[RPA@r2SCAN] MoCr3Nb2 [R-3m]: formation energy = -0.01 eV per atom
[HSE06] (11-20) Zn2MgSr surface [R-3m], 9.2 Å film: density of states within about 0.2 eV of the Fermi level = 0.464 states/eV per atom
[PET-OMat-S (machine-learned potential)] NiSc2Mg [P4/mmm]: formation energy = -0.28 eV per atom
[r2SCAN+SOC] Cu2TiZrSi4 [P4mm]: density of states within about 0.4 eV of the Fermi level = 0.386 states/eV per atom